PBEsol gives a (111)-oriented C15 Ir2Y surface a work function φ of 3.12 eV.